Simulation summary

Q: What does r²SCAN give for AgNi(SeO3)2 (P21/c)?
A: The magnetic moment is 0.10 μB per atom.